compound, space group, system, theory, result
tetragonal BiOCl, P4/nmm, "sheet, 2 layers", PBE+D3(BJ), ionization energy 7.48 eV
Co3Ru3Nb2, P-4m2, "Au_Ru (next to 4 Co, 4 Nb and 4 Ru), 16.7% Au", r²SCAN, density of states within about 0.4 eV of the Fermi level 0.907 states/eV per atom